Relaxed structures from a DFT study of the gas-phase protolysis Mo(CH2CHCH2)4 + CH3OH → Mo(CH2CHCH2)3(CH3O) + CH3CHCH2

They can include metastable forms and fragments. Learned potentials proposed many of the starting structures.

A free molecule (10 C, 18 H, 1 Mo and 1 O atoms, singlet), relaxed in ωB97X-D3(BJ):
30
pbc="F F F"
Mo 0.104 -0.129 0.039
C 0.8 -2.109 0.971
H -0.026 -2.823 0.97
H 1.749 -2.52 0.614
C 0.867 -1.075 1.935
H 1.843 -0.62 2.128
C -0.275 -0.368 2.327
H -0.127 0.551 2.898
H -1.23 -0.871 2.48
C -1.889 -1.339 0.009
H -1.962 -2.164 -0.709
H -2.162 -1.607 1.03
C -2.087 -0.039 -0.487
H -2.291 0.112 -1.549
C -1.764 1.1 0.295
H -2.02 1.142 1.354
H -1.78 2.069 -0.215
C 0.429 0.991 -1.902
H 1.485 1.274 -1.867
H -0.253 1.793 -2.2
C 0.101 -0.34 -2.239
H -0.848 -0.59 -2.719
C 0.878 -1.373 -1.691
H 1.952 -1.203 -1.538
H 0.589 -2.416 -1.832
C 1.586 2.549 0.363
H 2.429 2.612 -0.352
H 0.71 3.034 -0.104
H 1.864 3.137 1.257
O 1.328 1.223 0.733
